Compound; System; Functional; Remark; Result
a free-standing (100) film of 6 cation layers cut from polar orthorhombic (Pca21) Hf0.5Zr0.5O2; polar axis c, Hf and Zr in alternate planes, with 4 H2O taken up on each face per 26 Å² cell; r²SCAN+rVV10; not checked against measurements; "mean cation–O bond length for 3-coordinate O on the negatively polarized surface 2.13 Å; mean net atomic charge from Bader analysis for oxygen bonded to 3 cations on the face at the negative end of the polarisation -1.33 e; average length of the bond from OH to its 1 coordinating metal ion at the negative polar termination 2.15 Å; mean atoms-in-molecules (AIM) charge of OH linked to 1 cation on the negatively poled face -0.71 e; mean metal–OH distance for OH bonded to 2 metal atoms at the negative polar face 2.14 Å; avg. Bader partial charge of OH (bound to 2 cations, negative polar surface) -0.67 e"
a free-standing (-111) film of 5 cation layers cut from monoclinic (P21/c) HfO2; with 3 H2O taken up on each face per 44 Å² cell; r²SCAN+rVV10; not checked against measurements; "average bond length of 3-fold coordinated surface O 2.11 Å; mean Bader charge qB of μ_3-O at the surface -1.31 e; average bond length of 4-fold coordinated surface O 2.17 Å; mean Bader charge qB of μ_4-O at the surface -1.35 e; mean OH–cation bond distance for surface OH with 1 cation neighbour 2.19 Å; average Bader charge of surface OH bonded to 1 cation -0.70 e"
free-standing (111) slab of monoclinic (P21/c) ZrO₂ with 5 cation layers; O → 2 F substitution, 1 per 49 Å² on each side; r²SCAN+rVV10; not checked against measurements; "average bond length of 3-fold coordinated surface O 2.17 Å; mean Bader charge qB of μ_3-O at the surface -1.33 e; average bond length of 4-fold coordinated surface O 2.20 Å; mean Bader charge qB of μ_4-O at the surface -1.36 e"